Formula  Functional  Remark  Result
phosphorene on SnS2  HSE06 with r²SCAN's spin-orbit shift  unreliable, as it has next to no gap  calculated bandgap of SnS₂ 2.46 eV; calculated bandgap of phosphorene 1.55 eV
bilayer with phosphorene on top of InSe  HSE06 with r²SCAN's spin-orbit shift  -  calculated bandgap of InSe 2.39 eV; calculated bandgap of phosphorene 1.55 eV
bilayer with YOBr on top of BiTeI  HSE06 with r²SCAN's spin-orbit shift  -  calculated bandgap of BiTeI 1.17 eV; calculated bandgap of YOBr 5.89 eV
bilayer with WSi₂N₄ on top of SnS₂  HSE06 with r²SCAN's spin-orbit shift  -  calculated bandgap of SnS₂ 2.46 eV; calculated bandgap of WSi₂N₄ 2.73 eV
bilayer with InOCl on top of Cu₂WS₄  HSE06 with r²SCAN's spin-orbit shift  -  calculated bandgap of Cu₂WS₄ 2.48 eV; calculated bandgap of InOCl 4.25 eV
bilayer with CdI₂ on top of CdPSe₃  HSE06 with r²SCAN's spin-orbit shift  -  calculated bandgap of CdPSe₃ 2.37 eV; calculated bandgap of CdI₂ 3.12 eV
MoSSe on GeS  HSE06 with r²SCAN's spin-orbit shift  -  calculated bandgap of GeS 2.38 eV; calculated bandgap of MoSSe 1.94 eV
bilayer with BN on top of MoO₃  HSE06 with r²SCAN's spin-orbit shift  unreliable, as it has next to no gap  calculated bandgap of MoO₃ 3.04 eV; calculated bandgap of BN 5.65 eV